Calculated properties

r²SCAN-D4//ωB97X-D3(BJ) gives the gas-phase dissociation P(NEt2)2(OH) → P(NEt2)(OH) + NEt2 (remark: not checked against measurements) a 0 K bond dissociation energy of 2.69 eV.